According to HSE, ZrI3 (space group P63/mcm) has a calculated band gap with SOC of 0.00 eV.

According to r2SCAN+rVV10, RbGeBr3 (space group Pna21) has an average Bader charge of Rb of 0.86 e, an average Bader charge of Ge of 0.97 e and an average Bader charge of Br of -0.61 e.